DFT results

Calculations on a neutral Ir-site vacancy in IrGa [C2/m, #12] with r2SCAN yield a change in net spin moment caused by a single vacancy of 0.00 μ_B.
With r2SCAN, we obtain for a neutral O-site vacancy in KDyP$_{2}$O$_{7}$·2H$_{2}$O [P2$_{1}$/c, #14] (remark: 4f moments left out) a change in net spin moment caused by a single vacancy of 0.00 μ_B.